Q: What does PBE give for InBSb2 (P3m1)?
A: The average DOS within approximately ±0.2 eV of the Fermi level is 0.245 states/eV per atom, the mean carrier speed at the Fermi energy is 4.462 10⁵ m/s, the polycrystalline shear modulus in the Voigt-Reuss-Hill approximation is 21.17 GPa, the Young's modulus (Voigt–Reuss–Hill average) is 55.53 GPa, the elastic stiffness c11 is 66.43 GPa and the elastic stiffness c12 is 30.80 GPa.

Task: estimate the HSE06 result for ordered W0.5Mo0.5STe (P-6m2) (biaxially strained by +1.6% in the (10-10) plane, cell otherwise fixed) (remark: doubtful: the step to a band edge, which was taken from another method's bands, may not hold here).
Answer: calculated Eg 0.00 eV

Q: What does PBE+D3(BJ) give for a two-dimensional crystal of ordered InTe0.5Se0.5 (remark: doubtful)?
A: The ionization energy is 4.96 eV.

Q: What does PBEsol give for niobium vanadium oxide (NbVO5) (Cm) (+1.5% (001) biaxial strain)?
A: The electron effective mass is 1.11 mₑ.

Q: What does r2SCAN give for ZrN (P63/mmc) (+1% uniaxial strain along [0001])?
A: The average DOS within approximately ±0.2 eV of the Fermi level is 0.333 states/eV per atom, the mean carrier speed at the Fermi energy is 4.916 10⁵ m/s, the E_strain is 1.858 meV atom⁻¹ and the uniaxial stress σ (positive in tension) is 4.795 GPa.

Q: What does PET-OMat-S (machine-learned potential) give for dysprosium cerium iron silicide (DyCeFe2Si2) (P4mm) (biaxially strained by +1% in the (001) plane, cell otherwise fixed)?
A: The E_strain is 2.802 meV atom⁻¹ and the mean biaxial stress (tension positive) is 2.452 GPa.

Task: estimate the PBE+D3(BJ) result for Hg2PBr (R3m).
Answer: ΔHf -0.11 eV/atom

Task: estimate the PBE+U result for the Eu-Ag-In compound EuAg4In8 (Fmmm).
Answer: largest atomic spin magnetic moment 6.750 μB

Task: estimate the vdW-DF-cx result for Mn2P2S3Se3 (R3) (+1% biaxial strain in the (0001) plane, other dimensions held).
Answer: calculated Eg 1.22 eV

Task: estimate the GFN1-xTB (tight binding) result for titanium molybdenum sulfide (TiMoS4) (P-6m2) (remark: doubtful: it relaxed to a cell whose proportions differ from the given one's by over 8%).
Answer: elastic stiffness c33 80.14 GPa and elastic stiffness c44 3.80 GPa

Q: What does GW (G₀W₀@LDA) give for zinc-blende indium(III) phosphide (+2.4% (001) biaxial strain)?
A: The calculated Eg is 0.96 eV.
When unstrained InP (zincblende, F-43m) is measured, the band gap is 1.42 eV (direct).

Task: estimate the WC result for CsCu3S2 (P-3m1) (-4.5% uniaxial strain along [1-100]).
Answer: calculated Eg 1.59 eV

Task: estimate the PBE+D3(BJ) result for ordered MoS1.5Te0.5 (Imm2) (ε_[100] = -1.6%, uniaxial).
Answer: cell volume per atom 19.0 Å³/atom

Q: What does r2SCAN give for beta-molybdenum disilicide?
A: The elastic stiffness c33 is 447.4 GPa, the elastic stiffness c44 is 155.8 GPa, the Poisson's ratio (Voigt–Reuss–Hill average) is 0.203, the longitudinal sound velocity vl (polycrystalline) is 8.351 km s⁻¹, the transverse wave speed cT in a polycrystalline solid is 5.096 km s⁻¹ and the Debye temperature from elastic constants is 706.9 K.
As measured, MoSi2 (I4/mmm) has a Poisson's ratio of 0.17 (298 K, approximate value) and a Debye temperature of 684 K.

Q: What does PBEsol give for AlB2N3 (P63/mmc) (at a pressure of 6 GPa)?
A: The electron effective mass is 0.45 mₑ.

Task: estimate the r2SCAN result for ordered Cd0.5Hg0.5Te (P3m1).
Answer: cell volume per atom 35.5 Å³/atom